DFT results

With r2SCAN+rVV10, we obtain for Sn3SbAs2 (P-3m1) a mean surface energy of the equilibrium shape of 0.548 J/m², a flatness of the equilibrium shape of 1, an elongation of the equilibrium shape of 1.03, a sphericity of the equilibrium shape of 0.91 and a formation energy of a 5 nm particle of 0.066 eV per atom.
With DFT-PBEsol, we obtain for YGa (Cmcm) a mean surface energy of the equilibrium shape of 1.13 J/m², a share of the equilibrium shape on its main form of face of 49 %, a flatness of the equilibrium shape of 1.236, an elongation of the equilibrium shape of 1.06, a sphericity of the equilibrium shape of 0.89 and a formation energy of a 5 nm particle of -0.479 eV per atom.
Calculations on Sr3Ga2O6 (R-3c) with DFT-r2SCAN (remark: with most of the surface rearranged) yield a mean surface energy of the equilibrium shape of 1.05 J/m², a share of the equilibrium shape on its main form of face of 30 %, a flatness of the equilibrium shape of 1.01, an elongation of the equilibrium shape of 1, a sphericity of the equilibrium shape of 0.947 and a formation energy of a 5 nm particle of -2.509 eV per atom.
With r2SCAN+rVV10, we obtain for AgInGeS4 (I-4) a mean surface energy of the equilibrium shape of 0.61 J/m², a share of the equilibrium shape on its main form of face of 28 %, a flatness of the equilibrium shape of 1.647, an elongation of the equilibrium shape of 1, a sphericity of the equilibrium shape of 0.91 and a formation energy of a 5 nm particle of -0.368 eV per atom.
Calculations on Li2BaBi2 (I4/mmm) with r2SCAN+rVV10 yield a mean surface energy of the equilibrium shape of 0.58 J/m², a share of the equilibrium shape on its main form of face of 48 %, a flatness of the equilibrium shape of 1.21, an elongation of the equilibrium shape of 1, a sphericity of the equilibrium shape of 0.94 and a formation energy of a 5 nm particle of -0.689 eV per atom.
With DFT-r2SCAN, we obtain for Zr2GaC (P63/mmc) a mean surface energy of the equilibrium shape of 1.886 J/m², a share of the equilibrium shape on its main form of face of 41 %, a flatness of the equilibrium shape of 1, an elongation of the equilibrium shape of 1.19, a sphericity of the equilibrium shape of 0.94 and a formation energy of a 5 nm particle of -0.576 eV per atom.
Calculations on Sc2ZnN (Cmcm) with DFT-PBEsol yield a mean surface energy of the equilibrium shape of 1.51 J/m², a share of the equilibrium shape on its main form of face of 45 %, a flatness of the equilibrium shape of 1, an elongation of the equilibrium shape of 1.09, a sphericity of the equilibrium shape of 0.90 and a formation energy of a 5 nm particle of -1.025 eV per atom.
Calculations on Ta4N5 (I4/m) with DFT-PBEsol yield a mean surface energy of the equilibrium shape of 1.684 J/m², a share of the equilibrium shape on its main form of face of 58 %, a flatness of the equilibrium shape of 1.03, an elongation of the equilibrium shape of 1, a sphericity of the equilibrium shape of 0.83 and a formation energy of a 5 nm particle of -1.095 eV per atom.
Calculations on CaHf3N4 (R-3m) (face: (0 0 1)) with DFT-r2SCAN yield a mean surface energy of the equilibrium shape of 1.45 J/m², a share of the equilibrium shape on its main form of face of 91 %, a flatness of the equilibrium shape of 1.09, an elongation of the equilibrium shape of 1, a sphericity of the equilibrium shape of 0.83 and a formation energy of a 5 nm particle of -1.704 eV per atom.
With DFT-r2SCAN, we obtain for Zr3Tc2Al (P-3m1) a mean surface energy of the equilibrium shape of 2.17 J/m², a share of the equilibrium shape on its main form of face of 25.5 %, a flatness of the equilibrium shape of 1, an elongation of the equilibrium shape of 1.06, a sphericity of the equilibrium shape of 0.97 and a formation energy of a 5 nm particle of -0.190 eV per atom.
With DFT-r2SCAN, we obtain for Fe3Pd4 (I4/mmm) a mean surface energy of the equilibrium shape of 1.733 J/m², a share of the equilibrium shape on its main form of face of 37 %, a flatness of the equilibrium shape of 1.22, an elongation of the equilibrium shape of 1, a sphericity of the equilibrium shape of 0.95 and a formation energy of a 5 nm particle of 0.056 eV per atom.
With r2SCAN+rVV10, we obtain for TiWRe (I4mm) a mean surface energy of the equilibrium shape of 3.71 J/m², a flatness of the equilibrium shape of 1.02, an elongation of the equilibrium shape of 1, a sphericity of the equilibrium shape of 0.97 and a formation energy of a 5 nm particle of 0.114 eV per atom.
With r2SCAN+rVV10, we obtain for cesium cadmium bromide (Pnma) a mean surface energy of the equilibrium shape of 0.25 J/m², a share of the equilibrium shape on its main form of face of 36 %, a flatness of the equilibrium shape of 1.1, an elongation of the equilibrium shape of 1.28, a sphericity of the equilibrium shape of 0.92 and a formation energy of a 5 nm particle of -1.419 eV per atom.
With DFT-r2SCAN, we obtain for Hf2ZnN (P63/mmc) (remark: with most of the surface rearranged) a mean surface energy of the equilibrium shape of 1.83 J/m², a share of the equilibrium shape on its main form of face of 30 %, a flatness of the equilibrium shape of 1, an elongation of the equilibrium shape of 1.18, a sphericity of the equilibrium shape of 0.94 and a formation energy of a 5 nm particle of -0.814 eV per atom.
With r2SCAN+rVV10, we obtain for Sr3IrZn3 (Cmcm) a mean surface energy of the equilibrium shape of 0.69 J/m², a share of the equilibrium shape on its main form of face of 28 %, a flatness of the equilibrium shape of 1.35, an elongation of the equilibrium shape of 1.12, a sphericity of the equilibrium shape of 0.93 and a formation energy of a 5 nm particle of -0.091 eV per atom.
With r2SCAN+rVV10, we obtain for CuHgInTe3 (C222) a mean surface energy of the equilibrium shape of 0.374 J/m², a share of the equilibrium shape on its main form of face of 35 %, a flatness of the equilibrium shape of 1.02, an elongation of the equilibrium shape of 1.36, a sphericity of the equilibrium shape of 0.88 and a formation energy of a 5 nm particle of -0.173 eV per atom.
With r2SCAN+rVV10, we obtain for Hg2Tl7 (C2/m) a mean surface energy of the equilibrium shape of 0.479 J/m², a share of the equilibrium shape on its main form of face of 24 %, a flatness of the equilibrium shape of 1.01, an elongation of the equilibrium shape of 1.02, a sphericity of the equilibrium shape of 0.94 and a formation energy of a 5 nm particle of 0.106 eV per atom.
With DFT-PBEsol, we obtain for β-PdCu a mean surface energy of the equilibrium shape of 1.831 J/m², a flatness of the equilibrium shape of 1, an elongation of the equilibrium shape of 1, a sphericity of the equilibrium shape of 0.95 and a formation energy of a 5 nm particle of 0.079 eV per atom.
With DFT-r2SCAN, we obtain for NbV2C (P63/mmc) a mean surface energy of the equilibrium shape of 2.59 J/m², a share of the equilibrium shape on its main form of face of 31 %, a flatness of the equilibrium shape of 1.012, an elongation of the equilibrium shape of 1, a sphericity of the equilibrium shape of 0.95 and a formation energy of a 5 nm particle of -0.046 eV per atom.
With DFT-r2SCAN, we obtain for Fe8Ga (R-3) a mean surface energy of the equilibrium shape of 2.38 J/m², a flatness of the equilibrium shape of 1, an elongation of the equilibrium shape of 1.01, a sphericity of the equilibrium shape of 0.97 and a formation energy of a 5 nm particle of 0.155 eV per atom.
Calculations on Ba2Sr6Ni (Fm-3m) with DFT-PBEsol yield a mean surface energy of the equilibrium shape of 0.364 J/m², a flatness of the equilibrium shape of 1, an elongation of the equilibrium shape of 1, a sphericity of the equilibrium shape of 0.93 and a formation energy of a 5 nm particle of 0.130 eV per atom.
Calculations on Ti5WRe4 (R-3m) with DFT-r2SCAN (remark: with most of the surface rearranged) yield a mean surface energy of the equilibrium shape of 2.79 J/m², a share of the equilibrium shape on its main form of face of 18.1 %, a flatness of the equilibrium shape of 1, an elongation of the equilibrium shape of 1.02, a sphericity of the equilibrium shape of 0.97 and a formation energy of a 5 nm particle of 0.013 eV per atom.
With DFT-PBEsol, we obtain for ZrNbNi6 (P-6m2) a mean surface energy of the equilibrium shape of 2.454 J/m², a share of the equilibrium shape on its main form of face of 36 %, a flatness of the equilibrium shape of 1.01, an elongation of the equilibrium shape of 1, a sphericity of the equilibrium shape of 0.95 and a formation energy of a 5 nm particle of -0.164 eV per atom.
Calculations on CdSn2As2 (I41/amd) with r2SCAN+rVV10 (remark: with most of the surface rearranged) yield a mean surface energy of the equilibrium shape of 0.52 J/m², a share of the equilibrium shape on its main form of face of 51 %, a flatness of the equilibrium shape of 1, an elongation of the equilibrium shape of 1.13, a sphericity of the equilibrium shape of 0.96 and a formation energy of a 5 nm particle of 0.032 eV per atom.